When Ga2NAs (space group P-4m2) (+0.75% shear strain between [001] and [110]) is calculated with PBE, the avg. NN distance r_NN is 2.164 angstrom, the minimum first-shell coordination distance d_min of Ga is 2.088 angstrom and the distance from Ga to its farthest first-shell neighbor is 2.091 angstrom. When Ir2Se3 (space group Pbcn) (+3% biaxial strain in the (001) plane, other dimensions held) is calculated with PBEsol, the avg. NN distance r_NN is 2.492 angstrom, the minimum first-shell coordination distance d_min of Ir is 2.473 angstrom and the distance from Ir to its farthest first-shell neighbor is 2.564 angstrom. When tungsten monocarbide (space group P63mc) (on the lattice of WN) is calculated with PBEsol, the avg. NN distance r_NN is 1.995 angstrom and the average distance from the C site to its 4 nearest neighbors is 2.043 angstrom. We ran PBEsol on YScSi2O7 (space group C2) (+2% uniaxial strain along [100], other dimensions held) and found that its avg. NN distance r_NN is 1.738 angstrom, its minimum first-shell coordination distance d_min of Sc is 2.114 angstrom and its distance from Sc to its farthest first-shell neighbor is 2.144 angstrom. We ran PBE on SiC7 (space group P-43m) (+2.4% biaxial strain in the (001) plane, other dimensions held) and found that its avg. NN distance r_NN is 1.658 angstrom, its minimum first-shell coordination distance d_min of C is 1.636 angstrom and its distance from C to its farthest first-shell neighbor is 1.788 angstrom. We ran PBEsol on Cr2SeTe (space group Pmn21) (+2.4% uniaxial strain along [100], other dimensions held) and found that its avg. NN distance r_NN is 2.650 angstrom, its minimum first-shell coordination distance d_min of Se is 2.609 angstrom and its distance from Se to its farthest first-shell neighbor is 2.627 angstrom. We ran r2SCAN on Nb7MoN8 (space group Pmm2) (+2.4% biaxial strain in the (010) plane, other dimensions held) and found that its avg. NN distance r_NN is 2.228 angstrom, its minimum first-shell coordination distance d_min of N is 2.211 angstrom and its distance from N to its farthest first-shell neighbor is 2.262 angstrom. We ran PBEsol on the titanium aluminum nitride Ti2AlN (space group P63/mmc) (-3% biaxial strain in the (0001) plane, other dimensions held) and found that its avg. NN distance r_NN is 2.214 angstrom, its minimum first-shell coordination distance d_min of N is 2.031 angstrom and its distance from N to its farthest first-shell neighbor is 2.031 angstrom. When Rb2PdBr4 (space group P4/mmm) (on the lattice of K2PdBr4) is calculated with PBEsol, the avg. NN distance r_NN is 2.700 angstrom and the average distance from the Rb site to its 8 nearest neighbors is 3.374 angstrom. We ran PBE on SrAl4 (space group I4/mmm) (+3% uniaxial strain along [001], other dimensions held) and found that its avg. NN distance r_NN is 2.849 angstrom, its minimum first-shell coordination distance d_min of Al is 2.692 angstrom and its distance from Al to its farthest first-shell neighbor is 2.716 angstrom. When ordered AlSe0.5S0.5 (space group P-3m1) (on the lattice of Ga2SeS) is calculated with PBE+D3(BJ), the avg. NN distance r_NN is 2.392 angstrom and the average distance from the Al site to its 4 nearest neighbors is 2.433 angstrom. We ran rev-vdW-DF2 on iron dichloride (space group C2/m) (on the lattice of CuCl2) and found that its avg. NN distance r_NN is 2.404 angstrom and its average distance from the Fe site to its 4 nearest neighbors is 2.404 angstrom. When rubidium bromide (space group Fm-3m) (on the lattice of KBr) is calculated with r2SCAN, the avg. NN distance r_NN is 3.304 angstrom and the average distance from the Rb site to its 6 nearest neighbors is 3.304 angstrom. When rutile WO2 (space group P42/mnm) is calculated with LDA (remark: doubtful), the avg. NN distance r_NN is 1.958 angstrom. When BaSnGe3O9 (space group P-6c2) (+3.6% biaxial strain in the (10-10) plane, other dimensions held) is calculated with PBEsol, the avg. NN distance r_NN is 1.869 angstrom, the minimum first-shell coordination distance d_min of Ba is 2.857 angstrom and the distance from Ba to its farthest first-shell neighbor is 2.923 angstrom. We ran PBE+D3(BJ) on the tungsten molybdenum rhenium sulfide WMo2ReS8 (space group P3m1) (+2% biaxial strain in the (0001) plane, other dimensions held) and found that its avg. NN distance r_NN is 2.410 angstrom, its minimum first-shell coordination distance d_min of Re is 2.389 angstrom and its distance from Re to its farthest first-shell neighbor is 2.391 angstrom.